Simulation summary

| Formula | Symmetry | Theory | Remark | Heat of formation [eV atom⁻¹] |
|---|---|---|---|---|
| MnIrCoGe | F-43m | DFT-LDA | - | -0.11 |
| CeCuCd | P-62m | DFT (PBEsol) | - | -0.12 |
| LiAlC | P6_3/mmc | DFT (PBEsol) | - | 0.07 |
| Fe6Sc2N | P4/mmm | DFT-LDA | doubtful: it includes the strain energy of another functional's geometry | -0.27 |
| Ir5Al7 | P3m1 | HSE06 hybrid DFT | doubtful: it includes the strain energy of another functional's geometry | -0.50 |
| Mg2CdGeO4 | Cm | DFT (PBEsol) | - | -1.67 |
| RbKInSb | P-6m2 | r2SCAN meta-GGA | - | -0.32 |
| Cr4Mo | R-3m | DFT (PBEsol) | - | 0.06 |
| CuIn3Sb2S2 | P-4m2 | WC | doubtful: it includes the strain energy of another functional's geometry | -0.21 |
| Zr4NiGaN2 | P-6m2 | PET-OMat-S (machine-learned potential) | - | -1.08 |
| TiFePb | Cmcm | PET-OMat-S (machine-learned potential) | - | 0.18 |
| Nb3Mn8Zn | P3m1 | SCAN+rVV10 | doubtful: it includes the strain energy of another functional's geometry | 0.08 |